Q: What does r2SCAN+rVV10 shifted to the HSE06 gap give for La2 Na1 Se6 U1 [R3]?
A: The no(589 nm) is 2.73 and the RI at 589 nm (along c) is 2.72.

Q: What does r2SCAN+U+rVV10 shifted to the HSE06 gap give for Br3 Rb1 Ti1 [P-1]?
A: The RI at 589 nm (12° from the c axis) is 1.86, the refractive index for 589 nm light polarised perpendicular to (010) is 1.87 and the principal refractive index at 589 nm (6° from a) is 1.94.

Task: estimate the r2SCAN+rVV10 shifted to the HSE06 gap result for As2 Cl8 Rb1 [C2/m].
Answer: principal refractive index at 589 nm (47° from a) 0.04, RI at 589 nm (36° from the c axis) 1.80 and refractive index n along [010] at λ = 589 nm 1.88

Q: What does r2SCAN+rVV10 shifted to the HSE06 gap give for In2 Se6 Zn3 [R3]?
A: The no(589 nm) is 2.87 and the RI at 589 nm (along c) is 2.81.

Task: estimate the r2SCAN shifted to the HSE06 gap result for Cs1 K1 O3 Te1 [P-3m1].
Answer: no(589 nm) 1.81 and RI at 589 nm (along c) 1.71

Q: What does r2SCAN shifted to the HSE06 gap give for PuPO4 [P21/c]?
A: The refractive index n along [010] at λ = 589 nm is 1.83, the principal refractive index at 589 nm (axis nearly normal to the ab plane) is 1.83 and the principal refractive index at 589 nm (9° from a) is 1.85.

Q: What does r2SCAN shifted to the HSE06 gap + SOC give for LiBi3O4I2 [Amm2]?
A: The index of refraction for a-polarized light (589 nm) is 2.83, the refractive index n along [010] at λ = 589 nm is 2.84 and the RI at 589 nm (along c) is 2.58.

Q: What does r2SCAN+rVV10 shifted to the HSE06 gap give for K1 Na1 Se3 V1 [C2/c]?
A: The n(589 nm) for E ⊥ bc is 2.56, the RI at 589 nm (along c) is 3.10 and the refractive index n along [010] at λ = 589 nm is 3.13.